DFT results

Formula	Symmetry	Case	Functional	Remark	Result
monoclinic Ge2 S1 Te1	P2_1/m, #11	(110) facet, 13.1 Å thick layer	DFT-HSE06	-	theoretical band gap 1.18 eV
rhombohedral Cl1 H1 Li2	R-3m, #166	(11-20) facet, 11.6 Å thick layer	r2SCAN+D3(BJ)	-	electron affinity 1.39 eV
monoclinic AgBO2 (silver metaborate)	C2/c, #15	(100) facet, 8.7 Å thick layer	DFT-PBEsol	-	surface energy 0.73 J/m²
SrPdTe	P-6m2	neutral Sr vacancy (site 1 of 2), 36-atom cell, from the pure elements	optB88-vdW	doubtful: it includes the strain energy of another functional's geometry	defect formation energy 2.91 eV
lithium niobate-type magnesium titanate	-	substitutional vanadium impurity at the Ti site, 1 of 8 replaced	DFT-HSE06	-	theoretical gap between filled and empty levels 2.569 eV; net spin moment of the cell 1 μB; largest spin moment on one atom 0.944 μB
B1 Mo1 Ta1	-	slab cut parallel to the (001) plane, film thickness ~8 Å, plane indexed on the ordered lattice	DFT-r2SCAN	-	work function 3.83 eV
trigonal As4 Hf3 Ti1	P3m1, #156	-	DFT-PBEsol	-	bulk modulus 134 GPa
cubic Au1 W3	Pm-3n, #223	-	DFT-HSE06	-	density of states within about 0.4 eV of the Fermi level 0.530 states/eV per atom
rhombohedral Ta5 W2	R-3m, #166	-	DFT-HSE06	-	density of states within about 0.2 eV of the Fermi level 0.716 states/eV per atom
VW2Si6	C222	(001) surface, 6.4 Å film	optB88-vdW	-	density of states within about 0.2 eV of the Fermi level 0.632 states/eV per atom
cubic Mg1 Pd1 Rh1 Zn1	F-43m, #216	substitutional Ca impurity at the Mg site (Ca_Mg), 1 of 8 replaced	r2SCAN+SOC	doubtful	substitution energy 0.94 eV
tetragonal Mo2 O6 W1	P4_2/mnm, #136	(100) facet, 9.8 Å thick layer	HSE03	-	density of states within about 0.2 eV of the Fermi level 0.252 states/eV per atom
monoclinic Al4 Ir1 Ni2 Pt1	Cm, #8	substitutional Cu impurity at the Ni site (Cu_Ni) (next to 8 Al, 4 Ir, 1 Ni and 1 Pt), 1 of 8 replaced	SCAN+rVV10	doubtful: it includes the strain energy of another functional's geometry	substitution energy 0.65 eV
hexagonal Ga2 La1	P6/mmm, #191	-	WC	-	density of states within about 0.4 eV of the Fermi level 0.613 states/eV per atom
cubic Li1 Os1 Pb1 V1	F-43m, #216	-	M08-SO	-	theoretical band gap 2.81 eV
Ca1 Sn1 Zn1	-	slab cut parallel to the (001) plane, thickness t ≈ 8 Å (ordered-cell indices), La substitution at the outermost Ca sites	DFT-PBEsol	-	work function 2.47 eV